Calculated properties

Q: What does r²SCAN+rVV10 with HSE06 band edges give for Re on Mo's site in MoS2 in P63/mmc (in the growth that favours it most) (remark: further charges may be stable; The perfect crystal gains by a distortion that a defect or a carrier set off in another calculation, so it is probably unstable at 0 K, and these numbers are for the undistorted form)?
A: The formation energy with Fermi level in mid gap is 0.78 eV.

Q: What does r²SCAN with HSE06 band edges give for O-site S in AuOF in R-3?
A: The transition level above valence band (+1/0) is 0.26 eV and the transition level below conduction band (+1/0) is 2.97 eV.